{"compound": "amorphous Ga-Zn oxide (Ga:Zn = 1:5)", "system": "Zn atom (bonded to 4 O; to 5 O without the defect; 2.30 Å from the defect) at an O vacancy holding two H (charge +2; as one H on metal and a hydroxyl; the missing O was bonded to 1 Ga and 3 Zn; nearest metals Ga at 1.7 Å, Zn at 2.1 Å, Zn at 2.1 Å, Zn at 2.3 Å and Zn at 3.4 Å)", "method": "DFT (r2SCAN)", "remark": "such values missed their lab check; a learned potential made the glass; the sign means little, as η is near 1", "⁶⁷Zn quadrupole coupling constant (C_Q) [MHz]": 21.6, "η (EFG)": 0.98}
{"compound": "Ga-Zn-O in the amorphous phase (Ga:Zn at. ratio 1:2)", "system": "Zn atom (bonded to 3 O; to 4 O without the defect; 2.52 Å from the defect) at an O vacancy (charge +2; the missing O was bonded to 1 Ga and 3 Zn; nearest metals Zn at 2.1 Å, Zn at 2.3 Å, Zn at 2.5 Å, Ga at 3.1 Å and Zn at 3.3 Å)", "method": "DFT (r2SCAN)", "remark": "such values missed their lab check; a learned potential made the glass; includes a lasting rearrangement of the glass", "⁶⁷Zn quadrupole coupling constant (C_Q) [MHz]": 49.2, "η (EFG)": 0.66}
{"compound": "amorphous oxide with a metal composition of In:Ga:Zn = 1:3:2", "system": "Zn atom (bonded to 4 O; 2.82 Å from the defect) at interstitial H (charge -1; as a hydroxyl; nearest metals Zn at 2.4 Å, Zn at 2.4 Å, Zn at 2.4 Å, Ga at 2.6 Å and In at 2.7 Å)", "method": "DFT (r2SCAN)", "remark": "such values missed their lab check; a learned potential made the glass; metals trap two of the electrons, and in HSE06 such forms are almost never as stable as charge +1; includes a lasting rearrangement of the glass", "⁶⁷Zn quadrupole coupling constant (C_Q) [MHz]": 8.8, "η (EFG)": 0.56}
{"compound": "amorphous In-Zn oxide (In:Zn = 1:2)", "system": "Zn atom (bonded to 5 O at 1.99 to 2.21 Å), defect-free, quenched sample 7", "method": "DFT (r2SCAN)", "remark": "such values missed their lab check; a learned potential made the glass", "⁶⁷Zn quadrupole coupling constant (C_Q) [MHz]": 11.7, "η (EFG)": 0.14}
{"compound": "amorphous oxide with a metal composition of In:Ga:Zn = 5:1:3", "system": "Zn atom (bonded to 4 O at 1.93 to 2.02 Å), melt-quench model no. 5, without defects", "method": "HSE06 on r2SCAN geometries", "remark": "such values missed their lab check; a learned potential made the glass; the sign means little, as η is near 1", "⁶⁷Zn quadrupole coupling constant (C_Q) [MHz]": -23.3}
{"compound": "amorphous Ga-Zn oxide (Ga:Zn = 2:1)", "system": "Zn atom (with a share of the trapped electrons; neighbours O at 2.01, 2.10 and 2.11 Å; nearest metal Ga at 2.40 Å; 1.58 Å from the defect) at an O vacancy with one H 2.5 Å away (charge -1; as H on metal; the missing O was bonded to 2 Ga and 2 Zn; the metals nearest to the vacant site are Zn at 1.6 Å, Ga at 2.1 Å, Ga at 2.2 Å, Zn at 2.4 Å and Ga at 3.6 Å)", "method": "DFT (r2SCAN)", "remark": "such values missed their lab check; a learned potential made the glass; metals trap two of the electrons", "⁶⁷Zn quadrupole coupling constant (C_Q) [MHz]": 23.8, "η (EFG)": 0.45}
{"compound": "InGaZnO4 (amorphous, low density, 5.24 g/cm³)", "system": "Zn atom (bonded to 4 O; 3.41 Å from the defect) at interstitial H (charge +1; as a hydroxyl; nearest metals Zn at 2.5 Å, Zn at 2.6 Å, Ga at 3.3 Å, Zn at 3.4 Å and In at 3.4 Å)", "method": "DFT (r2SCAN)", "remark": "such values missed their lab check; a learned potential made the glass; includes a lasting rearrangement of the glass", "⁶⁷Zn quadrupole coupling constant (C_Q) [MHz]": 29.2, "η (EFG)": 0.57}
{"compound": "In-Zn-O in the amorphous phase (In:Zn at. ratio 1:1)", "system": "Zn atom (neighbours O at 1.99, 2.01, 2.03 and 2.08 Å; nearest metal Zn at 2.96 Å; 2.26 Å from the defect) at interstitial H (charge +1; as a hydroxyl; nearest metals Zn at 2.3 Å, Zn at 2.3 Å, Zn at 2.6 Å, In at 2.6 Å and In at 2.8 Å)", "method": "HSE06 on r2SCAN geometries", "remark": "such values missed their lab check; a learned potential made the glass", "⁶⁷Zn quadrupole coupling constant (C_Q) [MHz]": 21.9, "η (EFG)": 0.46}
{"compound": "In-Zn-O in the amorphous phase (In:Zn at. ratio 2:1)", "system": "Zn atom (bonded to 4 O; 3.88 Å from the defect) at interstitial H (charge +1; as a hydroxyl; nearest metals In at 2.6 Å, In at 2.7 Å, In at 3.0 Å, In at 3.1 Å and In at 3.1 Å)", "method": "LAK on r2SCAN geometries", "remark": "such values missed their lab check; a learned potential made the glass; includes a lasting rearrangement of the glass", "⁶⁷Zn quadrupole coupling constant (C_Q) [MHz]": -19.8}
{"compound": "In-Zn-O in the amorphous phase (In:Zn at. ratio 1:5)", "system": "Zn atom (bonded to 4 O; 3.22 Å from the defect) at an O vacancy holding one H (charge -1; as H on metal; the missing O was bonded to 1 In and 3 Zn; nearest metals Zn at 1.8 Å, Zn at 2.0 Å, Zn at 2.2 Å, In at 2.7 Å and Zn at 3.0 Å)", "method": "DFT (r2SCAN)", "remark": "such values missed their lab check; a learned potential made the glass; it may ionize in a larger cell; metals trap two of the electrons, and in HSE06 such forms are almost never as stable as charge +1; includes a lasting rearrangement of the glass", "⁶⁷Zn quadrupole coupling constant (C_Q) [MHz]": 18.3, "η (EFG)": 0.28}
{"compound": "amorphous oxide with a metal composition of In:Ga:Zn = 3:1:1", "system": "Zn atom (bonded to 4 O; 2.85 Å from the defect) at an O vacancy with one H 2.7 Å away (charge -1; as H on metal; the missing O was bonded to 4 In; the metals nearest to the vacant site are In at 1.9 Å, In at 2.3 Å, In at 2.6 Å, In at 2.7 Å and In at 2.8 Å)", "method": "HSE06 on r2SCAN geometries", "remark": "such values missed their lab check; a learned potential made the glass; it may ionize in a larger cell; metals trap two of the electrons, and in HSE06 such forms are almost never as stable as charge +1", "⁶⁷Zn quadrupole coupling constant (C_Q) [MHz]": -25.2}
{"compound": "amorphous oxide with a metal composition of In:Ga:Zn = 1:4:1", "system": "Zn atom (bonded to 4 O; 2.93 Å from the defect) at an O vacancy holding two H (charge +2; as one H on metal and a hydroxyl; the missing O was bonded to 1 In, 1 Ga and 1 Zn; nearest metals Ga at 2.1 Å, Zn at 2.2 Å, In at 2.7 Å, Ga at 2.8 Å and Zn at 3.1 Å)", "method": "DFT (r2SCAN)", "remark": "such values missed their lab check; a learned potential made the glass", "⁶⁷Zn quadrupole coupling constant (C_Q) [MHz]": 18.6, "η (EFG)": 0.54}
{"compound": "In-Zn-O in the amorphous phase (In:Zn at. ratio 1:3)", "system": "Zn atom (bonded to 3 O; to 4 O without the defect; 3.16 Å from the defect) at an O vacancy holding two H (charge 0; as two H on metals; the missing O was bonded to 4 Zn; nearest metals Zn at 1.7 Å, Zn at 2.0 Å, Zn at 2.5 Å, Zn at 3.1 Å and Zn at 3.4 Å)", "method": "DFT (r2SCAN)", "remark": "such values missed their lab check; a learned potential made the glass; includes a lasting rearrangement of the glass", "⁶⁷Zn quadrupole coupling constant (C_Q) [MHz]": 52.7, "η (EFG)": 0.22}
{"compound": "amorphous oxide with a metal composition of In:Ga:Zn = 1:1:2", "system": "Zn atom (bonded to 4 O; 3.86 Å from the defect) at an O vacancy (charge +2; the missing O was bonded to 1 Ga and 3 Zn; nearest metals Zn at 2.1 Å, Zn at 2.3 Å, Ga at 2.9 Å, Zn at 2.9 Å and Zn at 3.4 Å)", "method": "HSE06 on r2SCAN geometries", "remark": "such values missed their lab check; a learned potential made the glass", "⁶⁷Zn quadrupole coupling constant (C_Q) [MHz]": 34.3}
{"compound": "amorphous oxide with a metal composition of In:Ga:Zn = 1:1:4", "system": "Zn atom (bonded to 4 O; 3.67 Å from the defect) at an O vacancy (charge 0; the missing O was bonded to 1 In and 3 Zn; nearest metals Zn at 1.5 Å, Zn at 1.6 Å, Zn at 1.6 Å, In at 2.4 Å and Zn at 3.6 Å)", "method": "DFT (r2SCAN)", "remark": "such values missed their lab check; a learned potential made the glass", "⁶⁷Zn quadrupole coupling constant (C_Q) [MHz]": 14.7, "η (EFG)": 0.73}
{"compound": "amorphous oxide with a metal composition of In:Ga:Zn = 1:3:6", "system": "Zn atom (bonded to 4 O; 3.41 Å from the defect) at an O vacancy with one H 2.4 Å away (charge -1; as H on metal; the missing O was bonded to 2 In, 1 Ga and 1 Zn; the metals nearest to the vacant site are In at 1.7 Å, Ga at 1.9 Å, Zn at 2.3 Å, In at 2.6 Å and Zn at 3.4 Å)", "method": "LAK on r2SCAN geometries", "remark": "such values missed their lab check; a learned potential made the glass; it may ionize in a larger cell; metals trap two of the electrons, and in HSE06 such forms are almost never as stable as charge +1", "⁶⁷Zn quadrupole coupling constant (C_Q) [MHz]": 11.7}
{"compound": "amorphous oxide with a metal composition of In:Ga:Zn = 2:1:2", "system": "Zn atom (bonded to 4 O; 1.98 Å from the defect) at an O vacancy (charge +2; the missing O was bonded to 1 In, 1 Ga and 1 Zn; nearest metals Ga at 1.9 Å, Zn at 2.0 Å, In at 2.6 Å, Ga at 3.3 Å and Ga at 3.3 Å)", "method": "DFT (r2SCAN)", "remark": "such values missed their lab check; a learned potential made the glass; includes a lasting rearrangement of the glass", "⁶⁷Zn quadrupole coupling constant (C_Q) [MHz]": -13.5, "η (EFG)": 0.31}
{"compound": "amorphous oxide with a metal composition of In:Ga:Zn = 2:1:3", "system": "Zn atom (bonded to 4 O; 3.84 Å from the defect) at an O vacancy holding one H (charge -1; as H on metal; the missing O was bonded to 2 In and 2 Zn; nearest metals Zn at 1.7 Å, In at 1.8 Å, Zn at 2.0 Å, In at 2.4 Å and In at 3.5 Å)", "method": "DFT (r2SCAN)", "remark": "such values missed their lab check; a learned potential made the glass; it may ionize in a larger cell; metals trap two of the electrons, and in HSE06 such forms are almost never as stable as charge +1", "⁶⁷Zn quadrupole coupling constant (C_Q) [MHz]": 15.8, "η (EFG)": 0.73}
{"compound": "In-Zn-O in the amorphous phase (In:Zn at. ratio 5:1)", "system": "Zn atom (bonded to 4 O at 1.93 to 1.99 Å), melt-quench model no. 3, without defects", "method": "DFT (r2SCAN)", "remark": "such values missed their lab check; a learned potential made the glass", "⁶⁷Zn quadrupole coupling constant (C_Q) [MHz]": 18.8, "η (EFG)": 0.66}
{"compound": "amorphous oxide with a metal composition of In:Ga:Zn = 5:1:6", "system": "Zn atom (bonded to 4 O and 1 H; to 4 O without the defect; 2.07 Å from the defect) at an O vacancy holding one H (charge -1; as H on metal; the missing O was bonded to 4 Zn; nearest metals Zn at 1.8 Å, Zn at 1.9 Å, Zn at 2.1 Å, Zn at 2.1 Å and Ga at 3.5 Å)", "method": "DFT (r2SCAN)", "remark": "such values missed their lab check; a learned potential made the glass; it may ionize in a larger cell; metals trap two of the electrons, and in HSE06 such forms are almost never as stable as charge +1", "⁶⁷Zn quadrupole coupling constant (C_Q) [MHz]": 22.0, "η (EFG)": 0.57}
{"compound": "Ga-Zn-O in the amorphous phase (Ga:Zn at. ratio 1:1)", "system": "Zn atom (bonded to 4 O at 1.89 to 2.03 Å), melt-quench model no. 3, without defects", "method": "HSE06 on r2SCAN geometries", "remark": "such values missed their lab check; a learned potential made the glass; the sign means little, as η is near 1", "⁶⁷Zn quadrupole coupling constant (C_Q) [MHz]": -18.4}